With DFT-PBEsol, we obtain for the (100) facet of orthorhombic NbSiC₂ (space group Pmn2₁) (6.3 Å thick film) a work function φ of 4.26 eV. With optB86b-vdW, we obtain for a (10-10) film of MgIr₂Sn₂ (~12 Å thick, indexed on the ordered crystal's axes, outermost Ir replaced by Pt) a work function φ of 4.77 eV. Calculations on the neutral point defect Hf_Ti in trigonal Hf₂TiC₃ (space group P-3m1) (relative to the pure elements, supercell of 48 atoms) with DFT-PBEsol yield an E_form of -0.21 eV. With DFT (LDA), we obtain for Sn substituting for Bi (site 2 of 2) in ScBi2InO6 (space group R3) (1 in 8) (remark: doubtful: it includes the strain energy of another functional's geometry) a ΔE_sub of 0.20 eV. Calculations on Sc4BiS2 (space group P21/m) with DFT-r2SCAN yield an a of 3.847 Å, a b lattice parameter of 12.44 Å and a length of lattice vector c of 6.395 Å. Calculations on the point defect Mo_V in B2 VRu (space group Pm-3m) (sublattice concentration 1/16) with r2SCAN+rVV10 yield a ΔE_sub of 0.98 eV. With SevenNet-l3i5 (machine-learned potential), we obtain for the point defect Mn_Ti in beta-Ti₃Au (sublattice concentration 1/24) a ΔE_sub of 0.60 eV. With DFT-r2SCAN, we obtain for orthorhombic SrAg₄Ge₂ (space group Cmmm) an electronic density of states near the Fermi level (within about 0.2 eV) of 0.324 states/eV per atom. With HISS, we obtain for the (101) surface of Ti2Co2In (space group P4/mbm) (10.7 Å film) a work function φ of 3.72 eV. Calculations on MgCd2Zn4O7 (space group Cm) with mBEEF yield a theoretical maximum bandgap in the neighbourhood of the Fermi energy of 1.333 eV and a theoretical energy gap between occupied and unoccupied states of 1.333 eV. With DFT-PBEsol, we obtain for a neutral Ni-on-As antisite in Zr2NiAsP (space group P63/mmc) (30-atom cell, from the pure elements) an E_form of 2.83 eV. Calculations on C substituting for P in Nb5B2P (space group Fmmm) (1 in 4) with HSE12 (remark: doubtful: the average over energy may be far from the value at the Fermi level itself, and can even change the other way) yield an electronic density of states near the Fermi level (within about 0.4 eV) of 0.166 states/eV per atom.